Simulation summary

Calculations on Cr<sub>7</sub>Si in Pm-3 with HSE yield a computed band gap of 0.00 eV.
With PBEsol+D3(BJ), we obtain for Al3BN2P2 in P3m1 a computed band gap of 0.00 eV.
With PBEsol+DMFT, we obtain for NiPtTe<sub>10</sub> in C2/m ((001) in-plane biaxial strain of +2%, no out-of-plane cell relaxation) a computed band gap of 0.00 eV.
Calculations on Cd<sub>2</sub>S<sub>3</sub>Sn in C2/m (chemically ordered, C2/m) with HSE yield a computed band gap of 0.67 eV.
Calculations on CaCoPd2Ga4 in R-3m (on the lattice of CaCoNi2Ga4) with PBEsol+DMFT yield a computed band gap of 0.00 eV.
Calculations on chalcopyrite silver gallium disulfide ((110) in-plane biaxial strain of -1.6%) with r²SCAN yield a computed band gap of 1.61 eV. As measured, unstrained AgGaS2 (chalcopyrite, I-42d) has a band gap of 2.73 eV (300 K).
With GGA-PBEsol, we obtain for SrZrO3 in R-3 a computed band gap of 4.74 eV.
Calculations on Pd3RhNi in Cm with DFT-LDA yield a computed band gap of 0.00 eV.
Calculations on S<sub>3</sub>SnSr in Pm-3m (pressurized to 12 GPa) with r2SCAN+SOC yield a computed band gap of 0.00 eV.
Calculations on AgBiCa in P-6m2 (same cell size and shape as CaAgSb) with HSE yield a computed band gap of 0.00 eV.
Calculations on CoNi<sub>2</sub>Ta in Amm2 ((001) in-plane biaxial strain of +3%, no out-of-plane cell relaxation) with WC yield a computed band gap of 0.00 eV.
Calculations on NaLaO2 in I41/amd with HSE yield a computed band gap of 4.65 eV.
Calculations on Cl<sub>2</sub>CoO<sub>2</sub>Sr<sub>2</sub> in I4/mmm with HSE (remark: doubtful) yield a computed band gap of 1.63 eV.
With r2SCAN+rVV10, we obtain for F<sub>6</sub>GaPd in C2/m a computed band gap of 0.00 eV.
With TASK, we obtain for SrSiO3 in Pm-3m (-0.5% biaxial strain in the (001) plane) a computed band gap of 5.32 eV.
Calculations on AlFeSi<sub>2</sub> in Cmcm with revTPSS yield a computed band gap of 0.00 eV.